At the HISS level, Mg on Ga's site near the interface of amorphous SiO2 on amorphous InGaZnO4 (model 2) (3.9 Å into the amorphous InGaZnO4 from interface 1) (remark: one site in one model; a metastable level in HSE06; involves a charge at which the stack's own anions bond to each other; the same calculation in HSE06 missed its lab check) shows a (+1/0) charge transition level above the VBM of amorphous InGaZnO4 of 2.22 eV.
According to HSE06 hybrid DFT, near-interfacial O_i defect in an a-HfO2/a-InGaZnO4 stack (4.5 Å deep in the amorphous InGaZnO4 measured from interface #2, number of bonds: 2 to O for charge +2 e, 1 to In and 2 to Zn for charge -2 e) (remark: one site in one model; the glass itself may hold the carrier; not converged with the cell's size; this method missed its lab check) has a (+2/+1) charge transition level above the VBM of amorphous InGaZnO4 of 0.62 eV, a separation between the amorphous InGaZnO4 conduction-band edge and the +2/+1 trap level, EC − Et of 2.01 eV, a (+2/+1) charge transition level above the VBM of amorphous HfO2 of 0.07 eV and a separation between the amorphous HfO2 conduction-band edge and the +2/+1 trap level, EC − Et of 5.49 eV.